Task: estimate the rev-vdW-DF2 result for NH2NH coadsorbed with acac on Mo(110) (acac preadsorbed at 2.3 nm⁻²) (1.75 nm² cell, acac: acetylacetonate) (remark: the layer has a lower arrangement that the search missed).
Answer: shortest N–Mo bond length between adsorbate and surface 2.14 Å, internal N-H bond length of the adsorbate 1.03 Å and r(N–N) within the adsorbate 1.46 Å